We ran r²SCAN on slip by 1/2[1-10] on (111) in ZnSe (F-43m) (in the glide set) and found that its Burgers vector magnitude of the slip is 4.007 angstrom.
When slip by 1/6[11-2] on (111) in Si (Fd-3m) (in the glide set, with 2×10²⁰ free electrons per cm³) is calculated with r²SCAN, the Burgers vector magnitude of the slip is 2.223 angstrom.
When slip by 1/3[-12-10] on the (10-10) plane in InN (P63mc) (d = 2.05 Å between the planes either side of the cut, n_h = 10×10²⁰ cm^-3) is calculated with r²SCAN, the Burgers vector magnitude of the slip is 3.548 angstrom.
When slip by 1/2[1-10] on the (111) plane in CdTe (F-43m) (on the shuffle plane, 3% out-of-plane compression, constant-stress work term included) is calculated with r²SCAN, the Burgers vector magnitude of the slip is 4.637 angstrom.